First-principles data

At the r²SCAN level, TaTi2Fe3Co3Si3 (Imm2) shows a mean Ta–neighbor distance (8 nearest neighbors) of 2.496 Å.